Calculated properties

SiSe$_2$ (silicon diselenide) (I-42d, no. 122) was studied in PET-OMAD-S (machine-learned potential), where its compression modulus equals 21 GPa.
Within GFN1-xTB (tight binding), AlGa$_3$P$_2$AsSb (Pmm2, no. 25) is found to have a compression modulus of 64 GPa.
CaRh3GaGe (P-6m2) was studied in PET-OMAD-S (machine-learned potential), where its compression modulus equals 139 GPa.
Within r2SCAN, RbInSe (Cmcm, no. 63) is found to have a compression modulus of 25 GPa.
Within SevenNet-0 (machine-learned potential), ZnNi$_2$In (P6$_3$/mmc, no. 194) is found to have a compression modulus of 121 GPa.
In3N2 (R-3m) was studied in HSE06+D3(BJ), where its compression modulus equals 133 GPa.
K$_4$Na$_3$LiS$_2$Se$_2$ (Fmm2, no. 42) was studied in PBEsol, where its compression modulus equals 24 GPa.
Within PBEsol, Ca$_2$La$_2$AlGa$_3$Si$_4$ (Cm, no. 8) is found to have a compression modulus of 67 GPa.
Within PBEsol, GaAl$_5$Sb$_6$ (Pmm2, no. 25) is found to have a compression modulus of 54 GPa.
Hf$_3$ZrCN$_3$ (Pmmm, no. 47) was studied in PBEsol, where its compression modulus equals 277 GPa.
Within PET-OMat-S (machine-learned potential), CsKLiP (R3m, no. 160) is found to have a compression modulus of 7 GPa.
Ca$_4$PBiBrCl (P2/m, no. 10) was studied in PBEsol, where its compression modulus equals 31 GPa.
La$_4$Ag$_2$O (I4/mmm, no. 139) was studied in PBEsol, where its compression modulus equals 65 GPa.
Ca$_4$ZnO$_5$ (I4, no. 79) was studied in rigid-ion Morse (force field), where its compression modulus equals 119 GPa.
YPdAg$_4$ (F-43m, no. 216) was studied in HSE06, where its compression modulus equals 92 GPa.
Ag$_2$HgSnSe$_4$ (I-42m, no. 121) was studied in PET-MAD-S 1.6 (machine-learned potential), where its compression modulus equals 47 GPa.
CaAuGa$_6$ (P4/mmm, no. 123) was studied in MACE-MPA-0 (machine-learned potential), where its compression modulus equals 54 GPa.
Al$_4$GaNAs$_4$ (I-4, no. 82) was studied in PBEsol, where its compression modulus equals 88 GPa.
GaIn$_4$AsN$_4$ (Cm, no. 8) was studied in PET-OMat-S (machine-learned potential), where its compression modulus equals 101 GPa.
Within SevenNet-l3i5 (machine-learned potential), SrSnN2O8 (C2/m) (remark: doubtful: the cell is unstable against strain in DFT) is found to have a compression modulus of 75 GPa.
Zr$_8$CuAgGa$_2$ (P422, no. 89) was studied in PBEsol, where its compression modulus equals 116 GPa.
Within PET-OMat-S (machine-learned potential), VPt$_2$Ag (P4/mmm, no. 123) is found to have a compression modulus of 168 GPa.
Within PBEsol, LiCu$_2$SbS$_4$ (I-4, no. 82) is found to have a compression modulus of 60 GPa.
Within PET-OMat-S (machine-learned potential), V$_3$Mo$_3$N$_4$ (P4mm, no. 99) is found to have a compression modulus of 278 GPa.
rhombohedral RbK2ScBr6 (R3) was studied in MACE-MPA-0 (machine-learned potential), where its compression modulus equals 12 GPa.
Within MACE-MPA-0 (machine-learned potential), MgAuAgIn (F-43m, no. 216) is found to have a compression modulus of 70 GPa.
Within PBEsol, Ti$_5$In (P4/mmm, no. 123) is found to have a compression modulus of 111 GPa.
LaSc$_2$In$_3$N$_6$ (P3m1, no. 156) was studied in PET-OMat-S (machine-learned potential), where its compression modulus equals 152 GPa.
TiFeCoIn (F-43m, no. 216) was studied in r2SCAN, where its compression modulus equals 187 GPa.
NiRhPt$_4$Al$_6$ (I4/mmm, no. 139) was studied in PET-OMat-S (machine-learned potential), where its compression modulus equals 140 GPa.
Within GFN1-xTB (tight binding), ZrSi$_4$C$_5$ (I-4, no. 82) is found to have a compression modulus of 185 GPa.
ZnIn$_6$SiN$_8$ (P-42m, no. 111) was studied in PET-MAD-S 1.6 (machine-learned potential), where its compression modulus equals 149 GPa.